Simulation summary

We ran DFT-r2SCAN on Al1 C1 Nb3 (space group Cmcm) and found that its modulus of elasticity in shear is 104 GPa and its Young modulus is 266 GPa.
When Ge1 O4 Zr1 (space group I41/a) is calculated with DFT-r2SCAN, the modulus of elasticity in shear is 98 GPa and the Young modulus is 256 GPa.
We ran DFT-r2SCAN on Cu15AgAl4 (space group P4/mmm) and found that its modulus of elasticity in shear is 48 GPa and its Young modulus is 130 GPa.
When La1 Mg1 Ru1 (space group Cmce) is calculated with DFT-r2SCAN, the modulus of elasticity in shear is 24 GPa and the Young modulus is 62 GPa.